Li<sub>2</sub>IrSi in F-43m was studied in r²SCAN, where its formation energy equals -0.55 eV per atom.

Within PBE, β1-Ni<sub>3</sub>Si is found to have a formation energy of -0.46 eV per atom. When Ni3Si (Pm-3m) is measured, the formation enthalpy is -149 kJ/mol, or -0.386 eV/atom (298 K).